Relaxed structures from a DFT study of Te on Sb's site at the Sb core of the 90° Shockley partial in GaSb (F-43m)

They can include metastable forms and reference structures, such as a clean host or a free molecule. Learned potentials proposed many of the starting structures, and made any amorphous part.

The defect in the dipole's cell (Ga288Sb287Te, charge +1), relaxed in r2SCAN:
576
Lattice="21.2393 -21.3152 0.0118 23.7565 21.3152 -0.032 0 0 17.3492" pbc="T T T"
Sb 22.122 -18.208 0.012
Ga 24.598 -17.311 0.011
Sb 24.49 -14.655 0.008
Sb 16.98 -14.636 0.01
Ga 19.491 -13.749 0.013
Ga 26.957 -13.722 0.001
Sb 11.884 -11.089 0.021
Sb 19.447 -11.087 0.009
Sb 26.921 -11.081 -0.001
Ga 21.957 -10.208 0.006
Sb 29.426 -7.568 -0.006
Sb 21.984 -7.548 0.007
Ga 24.491 -6.662 0.002
Ga 31.917 -6.71 0.016
Ga 9.304 -6.618 0.017
Ga 16.986 -6.646 0
Sb 31.97 -4.056 0.017
Sb 9.213 -3.955 0.018
Sb 24.603 -3.999 0.002
Ga 4.148 -3.102 0.018
Ga 19.653 -3.109 0
Ga 27.115 -3.115 -0.007
Sb 20.005 -0.461 0.001
Ga 1.23 0.448 0.035
Sb 22.842 3.104 -0.003
Sb 38.36 3.062 0.004
Sb 15.515 3.233 -0.002
Ga 25.356 4.025 -0.004
Ga 40.858 4.021 -0.011
Ga 17.992 4.055 0
Sb 33.097 6.64 0.024
Sb 18.062 6.687 0.004
Sb 25.486 6.676 -0.002
Ga 35.649 7.533 -0.006
Ga 20.544 7.567 -0.003
Ga 28.002 7.559 0.003
Sb 20.571 10.212 0.001
Sb 28.06 10.219 -0.001
Ga 15.607 11.043 0.024
Ga 23.055 11.111 -0.008
Ga 30.579 11.103 0.013
Sb 23.022 13.765 -0.01
Sb 30.555 13.77 -0.004
Ga 18.054 14.572 -0.015
Ga 25.513 14.657 -0.012
Sb 25.409 17.314 -0.019
Ga 20.405 18.181 -0.016
Sb 3.772 -0.448 0.099
Ga 8.6 0.428 0.078
Ga 33.21 3.968 0.081
Sb 15.583 13.68 0.066
Ga 34.47 -3.269 0.188
Ga 14.947 0.674 0.341
Sb 34.993 -0.69 0.695
Ga 12.658 0.661 1.338
Sb 37.629 -0.657 1.921
Sb 13.228 -3.859 2.003
Sb 11.877 3.152 2.022
Sb 30.626 -11.102 2.143
Ga 13.177 -6.547 2.095
Ga 15.858 -3.046 2.142
Sb 31.109 -0.491 2.135
Ga 26.263 0.449 2.106
Ga 42.516 0.472 2.14
Sb 26.607 3.099 2.148
Ga 7.032 4.052 2.12
Ga 14.286 4.146 2.132
Ga 9.417 7.586 2.095
Ga 24.122 18.194 2.148
Sb 18.392 -18.192 2.179
Ga 20.884 -17.293 2.182
Sb 20.756 -14.641 2.177
Sb 28.19 -14.625 2.152
Ga 15.67 -13.789 2.18
Ga 23.25 -13.757 2.173
Sb 15.655 -11.103 2.172
Sb 23.203 -11.102 2.17
Ga 33.125 -10.291 2.159
Ga 10.627 -10.157 2.196
Ga 18.181 -10.207 2.181
Ga 25.692 -10.207 2.171
Sb 33.114 -7.664 2.165
Sb 25.714 -7.555 2.169
Sb 10.636 -7.461 2.18
Sb 18.213 -7.534 2.187
Ga 20.741 -6.66 2.178
Ga 28.208 -6.68 2.161
Sb 5.456 -3.967 2.195
Sb 20.862 -3.997 2.184
Sb 28.299 -4.021 2.164
Ga 38.008 -3.274 2.168
Ga 30.792 -3.161 2.182
Ga 23.387 -3.1 2.169
Ga 7.964 -3.021 2.231
Sb 16.411 -0.431 2.243
Sb 23.715 -0.448 2.152
Ga 18.901 0.447 2.202
Ga 5.084 0.456 2.25
Sb 4.596 3.099 2.169
Sb 19.143 3.102 2.172
Ga 36.962 3.873 2.165
Ga 21.636 4.004 2.171
Ga 29.145 4.005 2.248
Sb 36.893 6.577 2.159
Sb 21.756 6.658 2.167
Sb 29.298 6.664 2.156
Sb 14.35 6.755 2.168
Ga 31.847 7.519 2.221
Ga 16.843 7.56 2.174
Ga 24.249 7.569 2.17
Sb 16.852 10.191 2.188
Sb 24.299 10.225 2.166
Sb 31.868 10.21 2.181
Ga 19.327 11.087 2.171
Ga 26.803 11.119 2.167
Sb 19.29 13.733 2.169
Sb 26.786 13.78 2.161
Ga 21.762 14.636 2.161
Ga 29.294 14.684 2.168
Sb 21.654 17.288 2.15
Sb 23.776 20.852 2.159
Ga 35.588 -6.821 2.276
Sb 34.307 3 2.318
Sb 35.564 -4.189 2.376
Sb 7.675 -0.359 2.415
Ga 33.562 0.433 2.611
Sb 12.668 -0.38 3.87
Ga 12.08 -2.975 4.226
Sb 41.231 -0.465 4.245
Ga 38.659 0.451 4.203
Ga 10.673 4.104 4.221
Sb 10.655 6.732 4.249
Sb 22.131 -18.204 4.35
Sb 24.484 -14.658 4.343
Sb 16.976 -14.65 4.344
Ga 19.489 -13.761 4.344
Ga 26.961 -13.77 4.336
Sb 19.45 -11.1 4.342
Sb 26.908 -11.124 4.335
Ga 29.389 -10.257 4.318
Ga 14.399 -10.155 4.33
Ga 21.959 -10.218 4.339
Sb 21.989 -7.559 4.339
Sb 29.38 -7.623 4.329
Sb 14.412 -7.462 4.303
Ga 31.879 -6.85 4.33
Ga 24.49 -6.662 4.336
Sb 31.88 -4.23 4.328
Sb 24.605 -4.005 4.332
Ga 19.619 -3.086 4.349
Ga 27.108 -3.116 4.329
Sb 27.376 -0.459 4.309
Ga 29.86 0.442 4.253
Ga 1.25 0.458 4.328
Sb 15.434 3.099 4.276
Sb 22.863 3.105 4.333
Sb 38.325 3.096 4.324
Sb 8.206 3.225 4.323
Ga 17.918 3.984 4.335
Ga 25.385 4.015 4.335
Ga 40.85 4.007 4.307
Sb 18.031 6.637 4.341
Sb 25.509 6.676 4.328
Ga 20.517 7.533 4.335
Ga 35.638 7.517 4.339
Ga 13.126 7.597 4.335
Ga 28.03 7.565 4.334
Sb 13.117 10.22 4.34
Sb 20.557 10.185 4.333
Sb 28.087 10.238 4.327
Ga 23.04 11.095 4.335
Ga 30.609 11.15 4.341
Sb 23.009 13.75 4.33
Sb 30.62 13.837 4.329
Ga 18.053 14.594 4.348
Ga 25.499 14.642 4.327
Sb 25.386 17.297 4.319
Ga 20.412 18.198 4.314
Ga 24.607 -17.306 4.351
Sb 11.885 -11.101 4.356
Ga 16.96 -6.607 4.353
Ga 9.389 -6.496 4.359
Sb 39.219 -4.073 4.363
Sb 17.046 -3.935 4.363
Sb 9.414 -3.787 4.359
Ga 4.115 -3.117 4.351
Sb 3.758 -0.458 4.352
Sb 19.986 -0.439 4.423
Ga 15.152 0.428 4.391
Ga 22.533 0.454 4.363
Sb 30.448 3.053 4.37
Sb 33.098 6.603 4.414
Ga 15.617 11.029 4.366
Sb 15.603 13.656 4.407
Ga 34.292 -3.294 4.539
Ga 33.068 3.913 4.478
Ga 8.79 0.659 4.689
Sb 33.804 -0.698 5.066
Ga 11.072 0.649 5.693
Sb 31.152 -0.672 6.264
Sb 37.668 -0.504 6.434
Ga 42.495 0.455 6.42
Sb 11.819 3.138 6.37
Ga 9.428 7.57 6.438
Sb 18.363 -18.205 6.514
Ga 20.862 -17.308 6.517
Sb 20.743 -14.652 6.517
Sb 28.189 -14.616 6.52
Ga 23.24 -13.77 6.514
Ga 15.712 -13.739 6.511
Sb 15.678 -11.07 6.495
Sb 23.191 -11.113 6.512
Sb 30.631 -11.107 6.485
Ga 33.115 -10.253 6.519
Ga 10.625 -10.163 6.524
Ga 18.201 -10.196 6.508
Ga 25.681 -10.224 6.501
Sb 25.696 -7.574 6.506
Sb 33.107 -7.625 6.528
Sb 10.635 -7.469 6.523
Sb 18.231 -7.534 6.503
Ga 20.755 -6.659 6.506
Ga 28.189 -6.716 6.5
Ga 13.172 -6.551 6.493
Sb 28.252 -4.071 6.504
Sb 5.429 -4.002 6.51
Sb 20.877 -4.001 6.501
Sb 13.217 -3.861 6.482
Ga 30.74 -3.274 6.479
Ga 37.963 -3.17 6.51
Ga 23.402 -3.103 6.503
Ga 7.924 -3.049 6.507
Sb 23.748 -0.454 6.516
Ga 26.252 0.477 6.499
Sb 4.597 3.112 6.51
Sb 19.122 3.091 6.506
Sb 26.613 3.12 6.506
Ga 14.303 4.002 6.462
Ga 21.631 3.99 6.499
Ga 29.159 4.012 6.501
Ga 37.046 3.995 6.528
Ga 7.043 4.064 6.52
Sb 21.752 6.649 6.501
Sb 14.327 6.652 6.483
Sb 29.28 6.673 6.507
Sb 36.956 6.661 6.504
Ga 16.812 7.523 6.51
Ga 24.252 7.551 6.499
Ga 31.816 7.553 6.547
Sb 16.84 10.165 6.532
Sb 24.297 10.209 6.499
Sb 31.861 10.231 6.517
Ga 19.322 11.057 6.503
Ga 26.802 11.097 6.498
Sb 19.298 13.703 6.5
Sb 26.775 13.758 6.492
Ga 21.761 14.643 6.497
Ga 29.279 14.655 6.492
Sb 21.657 17.3 6.488
Ga 24.129 18.205 6.488
Sb 23.802 20.867 6.463
Ga 35.594 -6.806 6.579
Sb 35.567 -4.174 6.648
Ga 15.811 -3.005 6.555
Sb 7.336 -0.435 6.613
Ga 4.856 0.451 6.558
Ga 18.672 0.451 6.582
Sb 34.524 3.065 6.642
Sb 16.07 -0.346 6.738
Ga 35.243 0.492 6.944
Sb 11.071 -0.413 8.202
Ga 30.13 0.452 8.543
Sb 14.447 -7.514 8.639
Ga 11.712 -3.004 8.552
Sb 27.548 -0.459 8.595
Sb 41.387 -0.467 8.626
Ga 38.905 0.436 8.554
Sb 30.472 3.093 8.637
Ga 10.686 4.085 8.557
Sb 10.647 6.711 8.606
Ga 13.13 7.554 8.647
Sb 22.121 -18.208 8.687
Ga 24.597 -17.311 8.685
Sb 24.49 -14.654 8.682
Sb 16.978 -14.636 8.685
Ga 19.489 -13.749 8.688
Ga 26.957 -13.722 8.676
Sb 11.884 -11.092 8.696
Sb 19.447 -11.087 8.684
Sb 26.921 -11.08 8.673
Ga 14.41 -10.19 8.668
Ga 21.957 -10.208 8.68
Ga 29.412 -10.214 8.653
Sb 29.426 -7.568 8.669
Sb 21.985 -7.548 8.681
Ga 24.492 -6.66 8.677
Ga 31.916 -6.706 8.69
Ga 9.304 -6.618 8.692
Ga 16.985 -6.645 8.675
Sb 31.966 -4.054 8.69
Sb 39.208 -4.102 8.654
Sb 9.213 -3.955 8.693
Sb 17.104 -3.985 8.669
Sb 24.608 -3.998 8.676
Ga 4.148 -3.102 8.692
Ga 19.654 -3.109 8.675
Ga 27.117 -3.101 8.668
Sb 20.007 -0.461 8.675
Ga 1.23 0.448 8.709
Ga 22.517 0.457 8.658
Sb 8.269 3.106 8.658
Sb 22.849 3.104 8.671
Sb 38.354 3.064 8.679
Sb 15.516 3.233 8.673
Ga 33.072 3.918 8.746
Ga 25.37 4.015 8.671
Ga 40.851 4.02 8.664
Ga 17.993 4.055 8.675
Sb 33.1 6.609 8.698
Sb 18.063 6.687 8.679
Sb 25.495 6.67 8.673
Ga 35.632 7.53 8.669
Ga 20.545 7.566 8.672
Ga 28.014 7.552 8.677
Sb 13.122 10.182 8.656
Sb 20.572 10.211 8.676
Sb 28.062 10.214 8.674
Ga 15.606 11.044 8.699
Ga 23.057 11.11 8.667
Ga 30.578 11.103 8.687
Sb 15.582 13.681 8.741
Sb 23.022 13.765 8.665
Sb 30.555 13.77 8.671
Ga 18.052 14.573 8.659
Ga 25.514 14.655 8.663
Sb 25.41 17.312 8.656
Ga 20.403 18.182 8.658
Sb 3.772 -0.448 8.773
Ga 8.6 0.428 8.752
Ga 34.465 -3.264 8.862
Ga 14.947 0.674 9.015
Sb 34.987 -0.685 9.366
Ga 12.658 0.661 10.013
Sb 37.624 -0.656 10.592
Sb 13.228 -3.859 10.677
Sb 11.878 3.152 10.696
Sb 28.19 -14.625 10.827
Ga 23.249 -13.757 10.848
Sb 15.654 -11.104 10.846
Sb 23.203 -11.102 10.845
Sb 30.626 -11.102 10.818
Ga 33.124 -10.289 10.834
Ga 25.692 -10.207 10.845
Sb 33.112 -7.662 10.84
Sb 25.714 -7.555 10.843
Ga 28.208 -6.679 10.835
Ga 13.176 -6.547 10.768
Sb 28.301 -4.021 10.835
Ga 38.005 -3.271 10.842
Ga 23.389 -3.097 10.841
Ga 15.858 -3.046 10.816
Sb 31.106 -0.5 10.79
Sb 23.722 -0.446 10.823
Ga 26.269 0.459 10.762
Ga 42.514 0.472 10.813
Sb 4.596 3.099 10.843
Sb 19.146 3.102 10.847
Sb 26.631 3.105 10.824
Ga 36.942 3.866 10.84
Ga 21.64 4.003 10.843
Ga 29.196 3.974 10.83
Ga 7.032 4.052 10.795
Ga 14.287 4.146 10.806
Sb 29.295 6.646 10.836
Sb 36.889 6.573 10.829
Sb 21.758 6.657 10.841
Sb 14.35 6.756 10.841
Ga 9.417 7.586 10.77
Ga 16.843 7.56 10.848
Ga 24.253 7.566 10.839
Sb 24.301 10.223 10.84
Ga 19.327 11.087 10.844
Ga 26.806 11.115 10.841
Sb 19.289 13.733 10.843
Sb 26.787 13.777 10.837
Ga 21.762 14.636 10.835
Ga 29.294 14.684 10.842
Sb 21.653 17.288 10.824
Ga 24.122 18.193 10.822
Sb 23.775 20.852 10.833
Sb 18.391 -18.193 10.853
Ga 20.882 -17.293 10.857
Sb 20.756 -14.642 10.851
Ga 15.664 -13.791 10.854
Ga 10.625 -10.157 10.867
Ga 18.18 -10.207 10.855
Sb 10.636 -7.462 10.855
Sb 18.213 -7.535 10.861
Ga 20.741 -6.66 10.852
Sb 5.456 -3.968 10.87
Sb 20.863 -3.996 10.858
Ga 30.794 -3.159 10.86
Ga 7.964 -3.021 10.905
Sb 16.41 -0.431 10.918
Ga 18.9 0.447 10.875
Ga 5.084 0.456 10.924
Ga 31.839 7.514 10.875
Sb 16.852 10.192 10.862
Sb 31.869 10.206 10.853
Ga 35.587 -6.819 10.95
Sb 35.562 -4.187 11.048
Sb 34.291 3.009 10.963
Sb 7.675 -0.359 11.089
Ga 33.552 0.445 11.28
Sb 12.668 -0.38 12.545
Ga 12.08 -2.975 12.9
Sb 41.23 -0.465 12.919
Ga 29.857 0.445 12.898
Ga 38.657 0.451 12.873
Ga 10.673 4.104 12.895
Sb 10.655 6.732 12.923
Sb 22.131 -18.204 13.024
Ga 24.607 -17.306 13.025
Sb 16.975 -14.65 13.016
Sb 24.484 -14.657 13.017
Ga 19.488 -13.761 13.018
Ga 26.962 -13.77 13.01
Sb 11.885 -11.102 13.028
Sb 19.45 -11.101 13.016
Sb 26.908 -11.124 13.009
Ga 29.389 -10.257 12.993
Ga 14.399 -10.155 13.003
Ga 21.959 -10.218 13.014
Sb 21.989 -7.559 13.013
Sb 29.381 -7.623 13.003
Sb 14.412 -7.463 12.977
Ga 31.879 -6.85 13.009
Ga 24.49 -6.662 13.009
Ga 16.96 -6.607 13.027
Ga 9.389 -6.497 13.032
Sb 31.881 -4.23 13.006
Sb 39.218 -4.073 13.035
Sb 24.605 -4.005 13.004
Sb 17.046 -3.935 13.037
Sb 9.414 -3.788 13.034
Ga 4.115 -3.117 13.026
Ga 19.619 -3.086 13.022
Ga 27.108 -3.116 12.998
Sb 3.757 -0.459 13.026
Sb 27.375 -0.46 12.97
Ga 1.25 0.458 13.002
Ga 22.531 0.454 13.029
Sb 15.434 3.099 12.95
Sb 22.863 3.104 13.008
Sb 30.446 3.054 13.022
Sb 38.324 3.095 12.991
Sb 8.206 3.225 12.997
Ga 17.918 3.984 13.008
Ga 25.385 4.013 12.988
Ga 40.85 4.006 12.982
Sb 18.031 6.637 13.015
Sb 25.509 6.674 13.002
Ga 20.518 7.533 13.007
Ga 35.638 7.516 13.007
Ga 13.126 7.597 13.009
Ga 28.031 7.56 12.997
Sb 13.117 10.22 13.014
Sb 20.557 10.184 13.007
Sb 28.088 10.233 13.005
Ga 15.617 11.029 13.04
Ga 23.04 11.095 13.008
Ga 30.609 11.149 13.009
Sb 23.009 13.75 13.004
Sb 30.62 13.836 13.003
Ga 18.053 14.594 13.021
Ga 25.499 14.642 13
Sb 25.386 17.296 12.993
Ga 20.411 18.199 12.988
Sb 19.985 -0.44 13.096
Ga 15.152 0.428 13.065
Ga 33.064 3.913 13.131
Sb 33.097 6.602 13.074
Sb 15.603 13.656 13.081
Ga 34.294 -3.294 13.215
Ga 8.789 0.659 13.364
Sb 33.815 -0.695 13.735
Ga 11.071 0.649 14.367
Sb 31.15 -0.673 14.909
Sb 11.818 3.138 15.044
Sb 37.673 -0.506 15.108
Ga 42.495 0.455 15.094
Ga 14.302 4.002 15.135
Ga 29.111 4.028 15.095
Ga 9.429 7.57 15.113
Sb 23.802 20.867 15.137
Sb 18.365 -18.205 15.187
Ga 20.864 -17.308 15.191
Sb 20.744 -14.652 15.191
Sb 28.189 -14.616 15.194
Ga 23.24 -13.77 15.189
Ga 15.715 -13.739 15.184
Sb 15.678 -11.07 15.168
Sb 23.192 -11.113 15.186
Sb 30.631 -11.108 15.159
Ga 33.116 -10.255 15.194
Ga 10.627 -10.163 15.196
Ga 18.201 -10.197 15.182
Ga 25.681 -10.224 15.176
Sb 25.696 -7.574 15.18
Sb 33.109 -7.628 15.203
Sb 10.635 -7.469 15.197
Sb 18.231 -7.535 15.177
Ga 20.755 -6.66 15.18
Ga 28.189 -6.718 15.175
Ga 13.172 -6.552 15.167
Sb 28.25 -4.071 15.175
Sb 5.429 -4.003 15.184
Sb 20.875 -4.002 15.175
Sb 13.217 -3.861 15.156
Ga 30.741 -3.282 15.161
Ga 37.966 -3.173 15.184
Ga 23.4 -3.107 15.175
Ga 7.924 -3.049 15.181
Ga 15.811 -3.006 15.229
Sb 23.738 -0.457 15.188
Ga 4.856 0.451 15.232
Ga 26.242 0.466 15.153
Sb 4.597 3.112 15.184
Sb 19.12 3.091 15.181
Sb 26.588 3.112 15.183
Ga 21.628 3.99 15.171
Ga 37.059 3.995 15.201
Ga 7.043 4.064 15.194
Sb 21.75 6.65 15.176
Sb 14.328 6.651 15.157
Sb 29.282 6.681 15.191
Sb 36.958 6.661 15.174
Ga 16.812 7.523 15.184
Ga 24.248 7.552 15.168
Ga 31.822 7.556 15.202
Sb 16.84 10.165 15.206
Sb 24.296 10.21 15.173
Sb 31.859 10.234 15.19
Ga 19.322 11.057 15.177
Ga 26.8 11.099 15.17
Sb 19.298 13.703 15.174
Sb 26.774 13.759 15.167
Ga 21.761 14.642 15.17
Ga 29.279 14.655 15.165
Sb 21.657 17.3 15.162
Ga 24.129 18.205 15.161
Ga 35.596 -6.807 15.254
Sb 35.57 -4.176 15.322
Sb 7.336 -0.435 15.287
Ga 18.671 0.45 15.256
Sb 34.532 3.053 15.29
Sb 16.07 -0.347 15.413
Ga 35.247 0.479 15.624
Sb 11.071 -0.413 16.876
Ga 11.712 -3.004 17.227
Ga 30.117 0.346 17.207
Ga 38.909 0.433 17.23
Ga 10.686 4.084 17.232
Ga 14.412 -10.191 17.342
Ga 29.412 -10.215 17.328
Sb 14.446 -7.514 17.314
Sb 39.21 -4.103 17.329
Sb 17.104 -3.985 17.343
Sb 27.515 -0.46 17.269
Sb 41.391 -0.468 17.301
Ga 22.515 0.456 17.333
Sb 8.269 3.105 17.332
Te 30.473 3.08 17.317
Sb 10.647 6.711 17.281
Ga 13.13 7.553 17.322
Sb 13.123 10.18 17.331
